Within LAK ΔSCF on r2SCAN geometries, the nearest metal to an H on metal at interstitial H (charge -1) in amorphous Ga-Zn-O with Ga:Zn = 1:5 (remark: not checked against measurements; a learned potential made the glass; without the cell's charged background, about 0.2 eV higher per unit of positive charge; some sites include a lasting rearrangement of the glass; most sites probably have a lower form) is found to have a mean Zn 2p core-level binding-energy shift over 26 Zn sites (relative to the Zn mean in the defect-free film) of 0.01 eV, a lowest shift in Zn 2p core-electron binding energy (ΔCEBE) among 26 zinc sites, measured from the zinc mean in the defect-free film of -0.46 eV, a maximum ΔE_B(Zn 2p) over 26 Zn-occupied sites, referenced to the mean for Zn in the defect-free film of 0.49 eV, a Zn 2p core-level binding energy shift relative to the Zn average in the defect-free film, averaged over the 23 sites bonded to 3 O and 1 H of 0.05 eV and a Zn 2p core-level binding energy shift relative to the Zn average in the defect-free film, averaged over the 3 sites bonded to 4 O and 1 H of -0.35 eV.

Within PBE0-D3(BJ)/SMD//B3LYP-D4, the rupture of the Si–N bond of Si(NH2)(OH)2-NH2 (a molecular model of silicon nitride) by the HF2⁻ anion together with the NH4⁺ cation in water (3 extra explicit H2O, [preassociated etchant] = 1 M, associative mechanism) (remark: this method missed its lab check; the change with temperature is unreliable; ωB97M-V's Si-N barriers are far below those from measured etch rates) is found to have a log₁₀(k_TST/s⁻¹) per bond (80 °C, [preassociated etchant] = 1 M) of 8.2.

Within r2SCAN + one-dimensional multiphonon theory with HSE06 coupling, the vacancy–scandium complex (V_Al–Sc_Al) in wurtzite AlN (spin-polarized, total moment 2 μB at charge state +1 and 3 μB at charge state 0, not the lowest-energy structure but a metastable one at charge state 0) (remark: the spin is unsure; may be a broken-symmetry spin state; the pair isn't bound at some charges; such values missed their lab check badly, and real capture can be far faster) is found to have a direct nonradiative multiphonon hole capture cross section at T = 300 K, initial charge state 0 of 1.4e-15 cm².

Within rev-vdW-DF2//r2SCAN+rVV10, the ligand transfer F* + Ga(NMe2)3 → NMe2* + GaF(NMe2)2, which hands NMe2 to a top Al atom (originally bonded to 2 O and 2 F) on a-Al2O3 with 7.2 F/nm² (in-plane supercell area: 1.11 nm2) (remark: r2SCAN+rVV10 missed its lab check on barriers; a higher saddle may lie on the way; one patch of a glass that a learned potential made; the surface is metastable, as it has a lower form) is found to have an energy barrier from the adsorbed state of 1.11 eV, a TS energy relative to separated reactants of -0.79 eV, a barrier for the reverse step, starting from the adsorbed products of 0.18 eV and an overall activation barrier including product desorption (maximum energy increase from any state to a subsequent one) of 2.14 eV.

Titanium-site chromium in anatase (O2Ti) (charge 0, spin 1, about C2v symmetry, nucleus: O with 1 Cr at 1.77 Å and 2 Ti at 2.04 Å, 1.77 Å from the atom with the most spin) was studied in DD-PBE0 on HSE06 geometries, where its ¹⁷O A_iso equals 5.01 MHz, its uniaxial hyperfine constant b of the oxygen-17 nucleus (A∥ = a + 2b) equals 6.94 MHz, its ¹⁷O quadrupole coupling constant equals 1.33 MHz and its Voronoi spin population of the atom equals -0.084 electrons.

the surface reaction SiH2I2* → SiHI2* + H* on silicon-terminated NiSi2(111) precovered with 1.7 PF3/nm² (periodic surface cell of 1.15 square nanometres) was studied in RPBE//rev-vdW-DF2 (remark: an adsorbed state may be short-lived), where its reverse reaction barrier with respect to separately adsorbed products equals 1.60 eV.

O adatom on Al-terminated RuAl(100) at an O precoverage of 13.0 nm⁻² (periodic surface cell of 1.07 square nanometres) was studied in optB88-vdW//rev-vdW-DF2 (remark: the same calculation in rev-vdW-DF2 missed its lab check on clean surfaces; the surface itself rearranges; the layer rearranges into a lower form than its reference; may include a further rebuilding of the surface), where its energy of formation from H2O(g) and H2(g) equals -1.10 eV and its E_ads − E_ads(clean surface), positive if weaker equals 0.20 eV.

Within G0W0@ωB97X-D3(BJ)//ωB97X-D3(BJ), gaseous Si(SiH3)F (name: fluoro(silyl)silicon) (remark: not checked against measurements) is found to have an electron binding energy of occupied level 7, numbered downward from the highest with degenerate levels taken together of 37.1 eV.

Within B3LYP-D4/C-PCM with 12 explicit outer waters, [Ca(C4H4O6)(OH)(H2O)5]⁻ dissolved in water (pentagonal bipyramidal, singlet, ligand bound by 1 carboxyl O, protonated at alcohol O ×2; ligand, in any protonation state: L-tartrate) is found to have an average bond distance between Ca and the carboxyl O of the ligand of 2.442 Å, an average Ca–O(hydroxide) bond length of 2.298 Å, an average Ca–OH₂ bond length of 2.496 Å, a number of hydrogen bonds donated to outer-sphere water molecules of 7 and a number of H-bonds accepted from outer-shell waters of 10.

Within B3LYP-D4/C-PCM with no outer waters, [Ce(C6H8N3O2)(H2O)7]2+ in water (tricapped trigonal prismatic, doublet, ligand bound by 1 amine N and 1 carboxyl O, protonated at ring N; ligand, in any protonation state: L-histidinate) is found to have an O–H bond length for the most positively charged H of 0.970 Å, an E_ZPE of 833.4 kJ mol⁻¹ and a coordination number of Ce of 9.

antipolar orthorhombic Pbca ZrO2 with cation fractions of 6.25% zinc and 6.25% tungsten (no applied stress, one SQS realization with cell contents Zr28Zn2W2O64) was studied in DFT-PBEsol (remark: not checked against measurements), where its ΔE relative to the polar Pca2_1 phase equals -3.7 meV per formula unit.

the reaction Ru(dmbd)(CO)3* → Ru(CH3C(CH2)C(CH2)CH2)(CO)3* + H* on Ru(10-15) precovered with 5.9 O per nm² (1.69 nm² cell, dmbd: 2,3-dimethylbutadiene) was studied in harmonic transition-state theory on r2SCAN+rVV10//rev-vdW-DF2 (remark: the same calculation in rev-vdW-DF2 missed its lab check on clean surfaces' barriers; the barrier may be too high, as the path starts above the reactants' lowest state; the layer rearranges into a higher form than its reference, and a lower one may exist; the search may have missed a lower arrangement of the layer; may be too fast, as any rise to the separated fragments isn't counted), where its log₁₀ of the forward rate constant k_f (s⁻¹) at 200 °C equals 1.0, its log₁₀ of the forward rate constant k_f (s⁻¹) at 300 °C equals 3.1, its log₁₀ of the forward rate constant k_f (s⁻¹) at 400 °C equals 4.5 and its log10 γ (reaction probability per gas-phase collision with the surface, no blocking by the layer, 300 °C) equals 0.0.

hydrogen in-diffusion at the Mo/Si-terminated tetragonal MoSi2(110) surface (at 9.3 H nm⁻² (5 in the cell), for the most weakly bound atom with the others left on the surface: lowest-energy site within 2.15 Å → lowest-energy site 2.15 to 4.3 Å deep, tunneling ignored) was studied in RPBE + harmonic transition-state theory on rescaled rev-vdW-DF2 geometries and vibrations (remark: not checked against measurements), where its rate constant at 200 °C expressed as log₁₀(k/s⁻¹) equals 6.6, its rate constant at 300 °C expressed as log₁₀(k/s⁻¹) equals 7.7 and its rate constant at 400 °C expressed as log₁₀(k/s⁻¹) equals 8.5.

Within LAK on r2SCAN geometries, an O atom (bonded to 3 In and 1 Ga; 3.08 Å from the defect) at an O vacancy holding two H (charge 0; as two H on metals; the missing O was bonded to 3 In and 1 Ga; nearest metals Ga at 2.1 Å, In at 2.2 Å, In at 2.2 Å, In at 2.3 Å and In at 3.6 Å) in amorphous In-Ga-O with In:Ga = 3:1 (remark: such values missed their lab check; a learned potential made the glass) is found to have a ¹⁷O quadrupolar coupling constant C_Q of 2.57 MHz.

The sulfur–aluminum complex (S_O–Al_Si) in low quartz (O2Si) (charge +2, spin 1/2, about C1 symmetry, nucleus: Al with 4 O at 1.66 to 1.92 Å and 1 Si at 2.62 Å, part of the defect, 3.57 Å from the atom with the most spin) was studied in DD-PBE0 on HSE06 geometries (remark: the isotropic part lacks core polarization), where its a_iso(²⁷Al) equals -1.23 MHz and its axial part b of the aluminum-27 hyperfine interaction (A∥ = A_iso + 2b) equals 0.50 MHz.

Within r2SCAN+rVV10, O2 adsorbed on bare monoclinic ZrO2(001) (coverage 0.93 per nm², intact) (remark: not checked against measurements; the surface is metastable, as it has a lower form) is found to have an adsorption energy (negative if bound) of -0.30 eV.